Computed values

We ran DFT-r2SCAN on amorphous InGaZnO₄ containing an H_i defect (-1 charge state, H–Zn and H–Ga bond lengths 1.70 and 1.86 Å, shortest H···O distance 2.43 Å) (remark: a learned potential made the glass; this method's wavenumbers just missed their lab check) and found that its top harmonic frequency among the H vibrations is 1375 cm-1 and its Bader charge on H is -0.46 e.